Calculated properties

| formula | space group | measured | functional | remark | energy of formation [eV per atom] |
|---|---|---|---|---|---|
| Ca2OTe | I-42d | - | r2SCAN+D3(BJ) | - | -2.42 |
| SrNi2Zn3 | P6/mmm | - | MS0 | - | -0.19 |
| tetragonal ScAlSi | I4/mmm | - | rVV10 | doubtful: it includes the strain energy of another functional's geometry | -0.50 |
| tetragonal SnGe | P4/nmm | - | optB88-vdW | - | 0.24 |
| PtTeBr2 | P21/m | - | TPSS | doubtful: it includes the strain energy of another functional's geometry | -0.35 |
| tetragonal YPd₅Ga | P4/mmm | - | HSE06 | - | -0.91 |
| orthorhombic La₂O₃ (lanthanum oxide) | Pnma | La2O3 (hexagonal, P-3m1): formation enthalpy -428.7 kcal/mol (298.15 K) | PBEsol | - | -3.39 |
| trigonal In₄Al₂PN₅ | P3m1 | - | PET-MAD-S 1.6 (machine-learned potential) | - | -0.38 |